{"compound": "Au4Hg3Zn", "space_group": "P4/mmm", "method": "r2SCAN", "√⟨v_F²⟩ [10⁵ m/s]": 12.46, "plasma frequency along the a axis [eV]": 7.53, "plasma frequency along the b axis [eV]": 7.53, "c-axis plasma energy ħω_p [eV]": 7.88}
{"compound": "BaNb4O6", "space_group": "P4/mmm, tetragonal", "method": "r2SCAN", "√⟨v_F²⟩ [10⁵ m/s]": 4.99, "plasma frequency along the a axis [eV]": 3.37, "plasma frequency along the b axis [eV]": 3.37, "c-axis plasma energy ħω_p [eV]": 2.89}